Calculations on the second intermediate in the aqueous cleavage of the In-O bond of In(OH)2(H2O)-OZn(OH)(H2O)2 (a cluster model of an oxide of In, Ga, Zn or Sn, such as IGZO or ITO) by H2O2 (keeping its O-O bond) (3 further explicit waters, etchant at 1 mol/L, a path on which the metal first binds the new group; at this point: with the bond whole and a new group other than water on the metal) with ωB97M-V/SMD//B3LYP-D4 yield an In(central)–O(leaving) Wiberg index of 0.39, an IAO atomic charge at the In centre of 1.56 e and a q_IAO(leaving O) of -0.98 e.
Calculations on the transition state in the aqueous cleavage of the In-O bond of In(OH)2(H2O)-OIn(OH)2(H2O) (a cluster model of In2O3) by water (helped by NH3) (3 further explicit waters, etchant at 1 mol/L, hydrolysis; at this point: In-O breaks) with ωB97M-V/SMD//B3LYP-D4 yield an In(central)–O(leaving) Wiberg index of 0.07, an IAO atomic charge at the In centre of 1.59 e and a q_IAO(leaving O) of -0.92 e.
With ωB97M-V/SMD//B3LYP-D4, we obtain for the second transition state in the aqueous cleavage of the In-O bond of In(OH)2(H2O)-OZn(OH)(H2O)2 (a cluster model of an oxide of In, Ga, Zn or Sn, such as IGZO or ITO) by HCl (3 further explicit waters, etchant at 1 mol/L, its parts already together, a path on which the metal first binds the new group; at this point: H transfer) an In(central)–O(leaving) Wiberg index of 0.25, an IAO atomic charge at the In centre of 1.45 e and a q_IAO(leaving O) of -0.89 e.
Calculations on the first transition state in the aqueous cleavage of the In-O bond of [In(OH)3-OSi(OH)3]⁻ (a cluster model of a silicate of In) by HCl (3 further explicit waters, etchant at 1 mol/L, its parts already together, a path on which the metal first binds the new group; at this point: In-Cl forms) with ωB97M-V/SMD//B3LYP-D4 yield an In(central)–O(leaving) Wiberg index of 0.45, an IAO atomic charge at the In centre of 1.52 e, a q_IAO(leaving O) of -1.05 e and a Wiberg bond index (WBI) for the incipient In–Cl bond of 0.20.